Simulation summary

| compound | space group | system | method | remark | result |
|---|---|---|---|---|---|
| SrYAuSe3 | Cmcm | P substituting for Se (6-fold site), 1 in 18 | CAM-B3LYP | - | largest spin moment on one atom 0.311 μB |
| orthorhombic TaIrSi | Pnma, #62 | Zr dopant on a Ta site, 1 in 8 | TM | doubtful: it includes the strain energy of another functional's geometry | substitution energy -0.89 eV |
| tetragonal LaScZn2 | P4/mmm, #123 | Hf dopant on a La site, 1 in 8 | DFT (PBEsol) | - | density of states within about 0.4 eV of the Fermi level 0.923 states/eV per atom |
| rhombohedral VZrCN | R-3m, #166 | neutral antisite Zr on the vanadium sublattice, 32-atom cell, from the pure elements | hybrid DFT (HSE06) | doubtful: it includes the strain energy of another functional's geometry | formation energy -2.26 eV |
| rhombohedral La2CoSi | R3m, #160 | - | SevenNet-l3i5 (machine-learned potential) | doubtful: it relaxed to a cell whose proportions differ from the given one's by over 8% | formation energy -0.52 eV/atom |
| orthorhombic IrAl2 | Cmcm, #63 | - | DFT (r2SCAN) | - | formation energy -0.90 eV/atom |
| Au2Zn2Al | P2/c | neutral Al-on-Zn antisite (12-fold site), 30-atom cell, from the pure elements | PET-MAD-S 1.6 (machine-learned potential) | doubtful | formation energy -0.32 eV |
| monoclinic RuAg2Zn5 | C2/m, #12 | - | DFT (r2SCAN) | doubtful | density of states within about 0.4 eV of the Fermi level 0.347 states/eV per atom |